Computed values

Q: What does mBEEF give for a neutral Ga self-interstitial (Ga$_{\mathrm{i}}$) in Mg$_3$Y$_3$Au$_2$Ga in P$\bar{6}$2m (supercell size: 27 atoms)?
A: The density of electronic states g(E) within roughly 0.4 eV on either side of the Fermi level is 0.544 states/eV per atom.

Task: estimate the HSE06 hybrid DFT result for PtAu$_5$ in Cmmm.
Answer: calculated VBM–CBM gap 0.00 eV

Task: estimate the HSE06 hybrid DFT result for substitutional S on the B site (S$_{\mathrm{B}}$) (site 2 of 3) in yttrium tetraboride in P4/mbm (doped with 6.25% sulfur).
Answer: density of electronic states g(E) within roughly 0.4 eV on either side of the Fermi level 0.137 states/eV per atom

Task: estimate the HSE06 hybrid DFT result for a neutral S vacancy (site 6 of 7) in Mg4Zn4S7Se in Pm (32-atom cell, from the pure elements).
Answer: ΔE$_f$ 4.27 eV

Task: estimate the r2SCAN meta-GGA result for La$_2$Rh$_3$Hg in R$\bar{3}$m.
Answer: atomic volume 20.1 Å3/atom

Q: What does r2SCAN meta-GGA give for L12 TiIr$_3$ (311) in Pm$\bar{3}$m (4.6 Å thick film)?
A: The vacuum work function is 4.54 eV.

Q: What does DFT (PBEsol) give for Mg$_2$Zn$_4$S$_5$N in Pc (far configuration)?
A: The pair interaction energy (negative = attractive) is -0.233 eV.

Task: estimate the r2SCAN meta-GGA result for Co2Ni2InSb in P-6m2 (remark: not the ground state; doubtful).
Answer: polycrystalline shear modulus in the Voigt-Reuss-Hill approximation 47.94 GPa, Young's modulus (Voigt–Reuss–Hill average) 129.5 GPa, stiffness matrix element C11 234.0 GPa, stiffness matrix element C12 149.4 GPa, stiffness matrix element C13 58.71 GPa and stiffness matrix element C33 297.4 GPa

Task: estimate the HSE06 hybrid DFT result for a neutral In self-interstitial (In$_{\mathrm{i}}$) in Y$_3$Rh$_4$In$_7$ in P$\bar{1}$ (vs. pure elements, 28 atoms/cell) (remark: doubtful: it includes the strain energy of another functional's geometry).
Answer: ΔE$_f$ 1.03 eV

Task: estimate the r2SCAN meta-GGA result for Pt5Zn3 in Cmmm.
Answer: density of electronic states g(E) within roughly 0.4 eV on either side of the Fermi level 0.478 states/eV per atom

Q: What does GAM give for substitutional Hg on the Al site (Hg$_{\mathrm{Al}}$) in ordered Ga$_{0.5}$Al$_{0.5}$Sb in I$\bar{4}$2d (site fraction 1/10) (remark: doubtful: it includes the strain energy of another functional's geometry)?
A: The energy of substitution is 0.25 eV.

Q: What does PBEsol+DMFT give for neutral rhenium on the selenium site (site 4 of 4) in Nb2WReSe8 in No. 25 (24-atom supercell)?
A: The maximum dynamically screened moment of a d shell in the paramagnetic state is 0.099 μ_B and the largest instantaneous d-shell magnetic moment is 1.697 μ_B.

Q: What does r²SCAN+D3(BJ) give for Hf$_3$TaSe$_8$ in P$\bar{3}$m1?
A: The cell length a is 3.689 Å and the lattice constant c is 24.84 Å.

Task: estimate the DFT-LDA result for N substituting for O (site 4 of 4) in HfSn3O8 in P2 (1 in 16) (remark: doubtful).
Answer: calculated widest gap in the density of states around E$_F$ 0.990 eV

Task: estimate the HSE06 hybrid DFT result for a neutral Al-on-Ge antisite (Al$_{\mathrm{Ge}}$) in Y$_3$CuAl$_3$Ge$_2$ in P31m (vs. pure elements, 27 atoms/cell) (remark: doubtful: it includes the strain energy of another functional's geometry).
Answer: ΔE$_f$ 0.89 eV

Task: estimate the r2SCAN meta-GGA result for ScNiAlN (100) in P4/nmm (9.9 Å thick film).
Answer: vacuum work function 3.62 eV

Q: What does r2SCAN meta-GGA give for scandium nickel borocarbide (100) in I4/mmm (5.0 Å thick film)?
A: The vacuum work function is 4.24 eV.

Q: What does DFT (PBEsol) give for the (11-20) surface of RuPt in P-6m2 (6.9 Å film)?
A: The surface energy is 2.73 J/m².

Task: estimate the r2SCAN meta-GGA result for Ca3Cu3Zn8 in C2/m.
Answer: cell length a 13.24 Å, unit-cell edge length b 9.117 Å and lattice constant c 4.273 Å

Q: What does PET-OMat-S (machine-learned potential) give for GdPt$_2$Ge$_2$ in P4/nmm?
A: The atomic volume is 19.0 Å3/atom.

Q: What does WC give for Pt$_2$NiZn (100) in I4/mmm (5.8 Å thick film) (remark: doubtful: it includes the strain energy of another functional's geometry)?
A: The surface energy is 2.08 J/m².

Q: What does HSE06 hybrid DFT give for PtPd$_2$Te$_6$ in R$\bar{3}$?
A: The density of electronic states g(E) within roughly 0.2 eV on either side of the Fermi level is 0.410 states/eV per atom.

Task: estimate the DFT (PBEsol) result for V$_2$Pt$_3$ in I4/mmm (remark: without LO-TO splitting).
Answer: maximum zone-center phonon frequency (no LO-TO splitting) 309 1/cm

Task: estimate the N12 result for Y$_5$Pd$_4$In (110) in P4/mmm (9.9 Å thick film) (remark: doubtful: it includes the strain energy of another functional's geometry).
Answer: surface energy 1.16 J/m²

Task: estimate the DFT-LDA result for a neutral Al-on-Sc antisite in Sc3AgAl3Ge2 in P31m (27-atom cell).
Answer: density of electronic states g(E) within roughly 0.4 eV on either side of the Fermi level 0.497 states/eV per atom

Task: estimate the DFT (PBEsol) result for Sc$_3$Ru$_2$Ir (10$\bar{1}$0) in P$\bar{3}$m1 (3.9 Å thick film).
Answer: density of electronic states g(E) within roughly 0.2 eV on either side of the Fermi level 0.733 states/eV per atom

Task: estimate the PET-OMat-S (machine-learned potential) result for NiAu$_2$Sb$_6$ (11$\bar{2}$0) in P$\bar{3}$1m (13.6 Å thick film).
Answer: surface energy 0.49 J/m²

Task: estimate the HSE06 hybrid DFT result for substitutional Pb on the Sn site (Pb$_{\mathrm{Sn}}$) in Na$_2$CoSnO$_4$ in P2/m (site fraction 1/4) (remark: doubtful: it includes the strain energy of another functional's geometry).
Answer: energy of substitution 2.84 eV

Q: What does PET-MAD-S 1.6 (machine-learned potential) give for ZrNbTaAu$_2$ in Cmcm?
A: The v$_t$ (polycrystal) is 1.903 km s⁻¹ and the θ$_D$ from the mean sound velocity is 240.6 K.

Task: estimate the HSE06 hybrid DFT result for Ag$_3$GeS$_4$ in Pmn2$_1$ (remark: doubtful: it includes the strain energy of another functional's geometry).
Answer: formation enthalpy -0.19 eV/atom

Q: What does HSE06 hybrid DFT give for a neutral K vacancy (V$_{\mathrm{K}}$) (10-fold site) in K$_2$As$_3$ in Fmmm (supercell size: 30 atoms)?
A: The calculated widest gap in the density of states around E$_F$ is 0.797 eV and the calculated gap between the highest occupied and lowest unoccupied levels is 0.000 eV.

Task: estimate the r2SCAN meta-GGA result for PtCu$_6$ in R$\bar{3}$.
Answer: atomic volume 12.1 Å3/atom